Computed values

HSE06 run on Ga3NP2 [I-4m2, No. 119], (100) surface plane, 3.6 Å film finished: share of 589 nm light that the free film absorbs = 0.233 %, share of 193 nm light that the free film absorbs = 10.17 %
PBEsol run on PtPd3Ni4 [I4/mmm, No. 139], (100) surface plane, 9.4 Å film finished: surface energy = 2.19 J/m2
r²SCAN run on HfZrTi2Ni4Si4 [Cm] finished: mean distance from Zr to its 12 nearest neighbours = 2.942 Å
r²SCAN run on Cd2ZnSe3 [Imm2, No. 44], (010) surface plane, 12.6 Å film finished: electron affinity = 4.19 eV
PBEsol run on RbLi2SbBr6 [R-3, No. 148] finished: formation energy = -1.36 eV/atom
HSE06 run on CaMnCl4 [P2/m, No. 10] finished: magnetic moment = 0.83 μB/atom
PBEsol run on GdAl3C3 [P63/mmc, No. 194], neutral Al vacancy (3-fold site), 42-atom cell, from the pure elements finished: formation energy = 5.86 eV
r2SCAN+SOC run on Sr3InAlSi2 [Imm2, No. 44], (010) surface plane, 7.2 Å film (remark: doubtful: it includes the strain energy of another functional's geometry) finished: surface energy = 0.89 J/m2
rMS-RPBEl run on YSc5InN7 [Cm, No. 8], neutral N vacancy (site 2 of 7), 28-atom cell, from the pure elements (remark: doubtful: it includes the strain energy of another functional's geometry) finished: formation energy = 2.56 eV
BEEF-vdW run on B11 TiAu [P4/nmm, No. 129], substitutional Co impurity at the Ti site, 1 in 16 (remark: doubtful: it includes the strain energy of another functional's geometry) finished: substitution energy = 1.42 eV
r²SCAN run on sillimanite (Al2SiO5) [Pnma], Mn substituting for Al (6-fold site), 1 in 8 finished: net spin moment of the cell = 4 μB, largest spin moment on one atom = 3.448 μB
HSE06 run on TaAlSi, (0001) film, about 11 Å thick finished: density of states within about 0.2 eV of the Fermi level = 0.276 states/eV per atom
r²SCAN run on AuCu3 [I4/mmm, No. 139], (100) surface plane, 3.7 Å film finished: density of states within about 0.2 eV of the Fermi level = 0.331 states/eV per atom
r2SCAN+rVV10 run on VFePtPd [I-4m2], (100) surface, 5.6 Å film (remark: doubtful) finished: density of states within about 0.2 eV of the Fermi level = 0.934 states/eV per atom, spin polarisation near the Fermi level = -17.22 %, largest spin moment on one atom = 3.287 μB
HSE06 run on MgY2Au [P4/mmm, No. 123], (110) surface plane, 7.8 Å film finished: work function = 3.56 eV
PBEsol run on Ti3V2C5 [C2/m, No. 12], (010) surface plane, 8.4 Å film finished: density of states within about 0.2 eV of the Fermi level = 0.267 states/eV per atom
PBEsol run on Sb6S4Te5, neutral Sb vacancy (site 5 of 6) in a sheet, 30-atom cell (remark: doubtful) finished: work function = 5.14 eV
r²SCAN run on FeIr4Al3 [P4/mmm, No. 123], neutral antisite Fe on the Al sublattice (site 3 of 3), 32-atom cell finished: density of states within about 0.4 eV of the Fermi level = 0.528 states/eV per atom, spin polarisation near the Fermi level = -50.37 %, net spin moment of the cell = 22.93 μB, largest spin moment on one atom = 3.450 μB
SevenNet-l3i5 (machine-learned potential) run on PtNi3 [I4/mmm], (100) surface, 3.6 Å film finished: surface energy = 1.74 J/m2
PET-OMat-S (machine-learned potential) run on Cu4Zn2Ge2SeS3Te4 [Cm, No. 8] finished: volume = 23.8 Å³/atom
HSE06 run on RaGaAs [P3m1, No. 156], (11-20) surface plane, 6.5 Å film finished: surface energy = 0.38 J/m2
WC run on TaNbCu3Al3 [P4mm, No. 99], substitutional Li impurity at the Cu site (next to 2 Al, 6 Cu, 2 Nb and 2 Ta), 1 in 12 finished: density of states within about 0.4 eV of the Fermi level = 0.567 states/eV per atom
r²SCAN run on CaMgLa4Zn6 [I4/mmm, No. 139] finished: density = 5.674 g/cm³, mean distance to the nearest neighbour = 3.092 Å, lattice constant a = 5.140 Å, lattice constant c = 22.43 Å, mean distance from Ca to its 8 nearest neighbours = 3.048 Å, mean distance from Mg to its 8 nearest neighbours = 3.048 Å
PBEsol run on VPd2 [Immm, No. 71], (100) surface plane, 12.1 Å film finished: work function = 4.45 eV